| formula | symmetry | case | method | electron work function [eV] |
|---|---|---|---|---|
| tetragonal Sr2RhO4 | No. 139 | (1 0 1)-oriented surface, terminated by a half-occupied layer of O, with Sr beneath | r²SCAN | 3.37 |
| orthorhombic Ba7Ga4Sb9 | No. 59 | (0 1 0)-oriented surface, Ba-terminated, with Sb and 2 Sb beneath | r2SCAN+rVV10 | 2.67 |
| orthorhombic TiRuGe | No. 46 | (1 0 1)-oriented surface, RuGe-terminated, with TiRu beneath | r²SCAN | 4.67 |
| B19 TiPd | No. 51 | (0 0 1)-oriented surface, Ti-terminated, with Pd beneath | r²SCAN | 3.90 |
| CrNbN | P4/nmm | (001) surface, ending in N over Nb | r²SCAN | 2.67 |
| orthorhombic Sr5Ta5O17 | No. 58 | (0 1 0)-oriented surface, Sr-terminated, with O beneath | r²SCAN | 2.96 |
| ZrCuGe2 | P4/nmm | (112) surface, ending in Ge over Zr2Cu2Ge2 | r²SCAN | 4.46 |
| MoRu3 | P-6m2 | (0001) surface, ending in Ru over Mo | r²SCAN | 4.58 |
| orthorhombic PrCo2In | No. 51 | (1 0 1)-oriented surface, Pr-terminated, with Co beneath | r²SCAN | 2.80 |
| monoclinic RhSi | No. 14 | (1 0 -2)-oriented surface, Si-terminated, with Rh beneath | r²SCAN | 4.79 |
| trigonal Co2Ga3 | No. 164 | (01-11)-oriented surface, Ga-terminated, with Co beneath | r²SCAN | 4.45 |
| orthorhombic UTeS | No. 62 | (1 0 0)-oriented surface, U-terminated, with S beneath | r²SCAN | 3.91 |
| low-temperature Mn4Al11 | - | (0 1 0)-oriented surface, Mn-terminated, with Al beneath | r²SCAN | 4.12 |
| monoclinic Yb2Zn3Ge3 | No. 12 | (0 0 1)-oriented surface, Yb-terminated, with Zn beneath | r²SCAN | 3.96 |
| MgTaN2 | I41/amd | (101) surface, ending in MgN over TaN | r²SCAN | 2.29 |
| tetragonal La2Pd4InSn3 | No. 115 | (0 0 1)-oriented surface, Pd-terminated, with InSn beneath | r²SCAN | 4.32 |
| Ba5Sr4In4 | I4/m | (001) surface, ending in Ba5Sr4In4 over Ba5Sr4In4 | r²SCAN | 2.64 |
| monoclinic ZnInGeAs3 | No. 8 | (0 0 1)-oriented surface, terminated by a half-occupied layer of Zn, with As beneath | r2SCAN+rVV10 | 4.06 |
| beta-Mn3Al9Si | - | (0001)-oriented surface, Si-terminated, with 3 Al beneath | r²SCAN | 4.49 |
| orthorhombic CoIrZn6 | No. 25 | (1 0 0)-oriented surface, IrZn3-terminated, with CoZn3 beneath | r²SCAN | 4.76 |
| tetragonal Ta9VO25 | No. 82 | (1 2 0)-oriented surface, O-terminated, with O, O and O beneath | r²SCAN | 6.35 |
| tetragonal Y3Au2In | No. 123 | (1 0 3)-oriented surface, Y-terminated, with YAu2In beneath | r²SCAN | 3.57 |
| cubic HfFeRhGa | No. 216 | (1 1 1)-oriented surface, terminated by a half-occupied layer of Fe, with Ga beneath | r²SCAN | 4.21 |
| tetragonal ordered CaIn0.5Ga0.5N | No. 99 | (1 1 0)-oriented surface, Ca2InGaN2-terminated, with Ca2InGaN2 beneath | r²SCAN | 3.42 |
| rock-salt TmAs | Fm-3m | (110) surface, ending in half a plane of TmAs over TmAs | r²SCAN | 4.12 |
| rhombohedral Sc4IrCu2Al | No. 166 | (10-11)-oriented surface, Al-terminated, with Sc beneath | r²SCAN | 3.85 |
| trigonal Ti6O | No. 163 | (0001)-oriented surface, O-terminated, with 3 Ti beneath | r²SCAN | 4.04 |
| trigonal ordered ScMg0.5Zn1.5 | No. 164 | (0001)-oriented surface, terminated by a half-occupied layer of Mg, with Zn beneath | r²SCAN | 3.86 |
| orthorhombic ordered LaSe0.75S0.25 | No. 65 | (0 1 0)-oriented surface, La2SeS-terminated, with La beneath | r2SCAN+rVV10 | 2.15 |
| hexagonal SrGaGe | No. 194 | (10-10)-oriented surface, terminated by 0.5 Sr (out of 2 Sr), with Ga (out of GaGe), Ge (out of GaGe), 1.5 Sr (out of 2 Sr) and GaGe beneath | r²SCAN | 3.00 |
| URhGa5 | P4/mmm | (001) surface, ending in UGa over 2 Ga | r²SCAN | 3.21 |
| hexagonal La3IrAl3Si2 | No. 189 | (11-20)-oriented surface, terminated by 2 Al, with IrSi2 beneath | r²SCAN | 4.22 |